DFT results

1. MoReS2Te2 in Imm2, (110) surface, 15.0 Å film: DFT-LDA WF 4.84 eV
2. FeN2 (iron dinitride) in Pnnm, (010) surface plane, film 4.6 angstroms in thickness: r2SCAN+SOC WF 4.54 eV